DFT results

low-cristobalite SiO2(101) (single-silanol coverage: 4.9 nm⁻²), band of the rock of CH3 bonded to C (mixed with the C-C stretch of CH3 bonded to C; the 4th highest in wavenumber of 5 such; 2 modes per cell) at the reacting site after the step O-HfCl3* + tBuOH → O-HfCl2(OtBu)* + HCl (earlier: HfCl4 binds at O-H and loses Cl as HCl), 1.6 nm² cell by PBEsol (remark: not checked against measurements; the product may have lower forms; rough, from few k-points) => infrared band strength per cell, summed over the two in-plane axes 2.8 km/mol
HfO2 (Pca21), Y on Hf's site next to interstitial H, charge 0, C1 symmetry, atom: the defect's H, with 1 O and 2 Hf as neighbours by r2SCAN => ωE (stiffest axis, all other atoms clamped) 3488 cm-1, Einstein wavenumber along the intermediate principal axis (all other atoms fixed) 942 cm-1, Einstein wavenumber along the softest principal axis (all other atoms fixed) 713 cm-1
Mo/Al(100), single adatom at a close-packed step by r2SCAN+rVV10 (remark: this method missed its lab check on barriers; a lower site may have been missed; the adatom is metastable, as it's lower once it enters or rearranges the surface; it may sink or react before it hops; a lower route may have been missed; functionals disagree on its spin) => edge-diffusion activation barrier at the lower step edge (hop mechanism) 0.440 eV
dissociation of adsorbed N2O into adsorbed NO and N on CH2CHCH2-precovered Ru(0001) (2.9 CH2CHCH2 per nm²), 1.02 nm² cell by rev-vdW-DF2 (remark: this method missed its lab check on clean surfaces' barriers) => activation energy from the adsorbed reactant 0.15 eV, activation energy of the reverse reaction from the separately adsorbed products 2.19 eV, transition-state energy referenced to the vapour-phase reactant -1.41 eV
H-terminated Ge(111) (one H per surface Ge atom), band of the Ge-H stretch of GeH bonded to three Ge (5 modes per cell) at the reacting site before the step Ge-H* + MoO2Cl2 → Ge-MoO2Cl* + HCl, 1.2 nm² cell by PBEsol => intensity-weighted mean harmonic frequency 1991 cm-1
wurtzite AlN (P63mc), O on N's site next to O on N's site, charge +1, spin 1/2, about Cs symmetry, nucleus: Al with 3 N at 1.88 to 1.91 Å and 1 O at 1.98 Å, 2.96 Å from the atom with the most spin, mean of 2 alike by r2SCAN on HSE06 geometries (remark: this charge is never the stable one; the isotropic part lacks core polarization) => ²⁷Al Fermi contact coupling A_iso 33.5 MHz, ²⁷Al anisotropic hyperfine constant b (A∥ = a + 2b) 7.72 MHz
ferroelectric Pca2_1 Hf0.5Zr0.5O2(001) film sandwiched between Ti-terminated TiN(111) electrodes under short-circuit conditions, 8 cation planes thick, ordered alloy, rock-salt TiN strained to fit the film, abrupt single-domain model, polarization counted from cubic fluorite, with W in place of all the outermost cations and 1 O added for each outermost cation at its top interface, polarized away from the top interface by LDA on r2SCAN+rVV10 geometries (remark: the same calculation in HSE06 missed its lab check; the film became distorted at an interface) => electron barrier height for polarization directed away from the interface 1.91 eV, electron Schottky barrier height with polarization pointing toward the interface 0.24 eV, hole SBH at the interface on the tail side of the polarization vector 2.06 eV, Φp (P pointing toward the interface) 3.73 eV
*Ni(C2H4)Cl → *NiCl + *C2H4 on the Al-terminated (10-11) facet of Ni2Al3 by harmonic transition-state theory on optB88-vdW//rev-vdW-DF2 (remark: the same calculation in rev-vdW-DF2 missed its lab check on barriers; the barrier may be too low, as DFT didn't follow the whole path) => log10 of the reverse rate constant in s⁻¹ at 300 °C, per site at unit coverages 2.9
amorphous In-Ga-O with In:Ga = 2:1, O atom (of a hydroxyl; neighbours Ga at 1.93 Å (which has 5 O), In at 2.34 Å (6 O), In at 2.40 Å (5 O); H at 0.984 Å; 0.98 Å from the defect) at interstitial H (charge -1; as a hydroxyl; nearest metals Ga at 2.4 Å, In at 2.5 Å, In at 2.7 Å, In at 2.9 Å and In at 3.0 Å) by HSE06 ΔSCF on r2SCAN geometries (remark: a learned potential made the glass; the structure isn't a minimum in HSE06; it may ionize in a larger cell; metals trap two of the electrons, and in HSE06 such forms are almost never as stable as charge +1; without the cell's charged background, about 0.2 eV higher per unit of positive charge) => XPS chemical shift ΔEb of the O 1s level relative to its mean in the defect-free film 1.64 eV
α-Al2O3 with a hydroxylated (1-102) facet carrying terminal OH at 4.1 nm⁻² and bridged OH at 4.1 nm⁻², C atom (bonded to 3 H and O) of intact adsorbed MeOH, coverage 0.82 per nm² by PBEsol ΔSCF on r2SCAN+rVV10 geometries (remark: not checked against measurements) => BE(C 1s) − BE(1s of C bonded to 3 H and O in gaseous MeOH) -0.68 eV
interstitial H near the interface of nitrided SiO2 on Si(110), 5.1 Å into the amorphous SiO2 from interface 2, bonded to 1 O at charge +1, bonded to 1 Si at charge -1 by HSE06 (remark: one site in one model; its depth differs with its charge) => total spin magnetization in charge state +1 0.00 μ_B, nearest-neighbour distance of the H atom (H–O), q = +1 0.984 angstrom, atomic charge of H in the intrinsic atomic orbital basis, charge state +1 0.44 e
CH3OH(ads) on Ir(111) with an initial acetylacetonate coverage of 1.9 per nm², 1.61 nm² cell, acac: acetylacetonate by rev-vdW-DF2 (remark: this method missed its lab check on clean surfaces) => binding energy to the surface (negative if bound) -0.81 eV